{"formula": "Cu₁₀S₁₃Te₄", "sg": "Cm, no. 8", "case": "Sb_Te, Wyck. 2a, frac. coords. 0.21 0 0.53", "xc": "DD-RSH-CAM", "(0/-) CTL above the VBM [eV]": 0.52, "(0/-) CTL below the CBM [eV]": 0.96}